Compound  Space group  System  Method  Result
Ga1 O1 Sc3  Pmmm, No. 47  -  GGA-PBEsol  K0 99 GPa
Cd3 Hg1 S1 Te3  P3m1, No. 156  under uniaxial strain of -0.5% in the [112̄0] direction  DFT-LDA  total energy per atom referenced to zero strain 0.071 meV per atom; uniaxial stress σ (positive in tension) -0.155 GPa
Ba1 O18 Si8 Sr1  P312, No. 149  -  r²SCAN  ⟨ε∞⟩ 2.718; isotropically averaged refractive index n(λ → ∞) 1.649; optical birefringence (extraordinary minus ordinary) -0.020
S1 Se3 Zn4  P3m1, No. 156  under an applied pressure of 4.5 GPa  GGA-PBEsol  lowest q = 0 optical phonon frequency ν_opt (minus sign if imaginary) 39.87 1/cm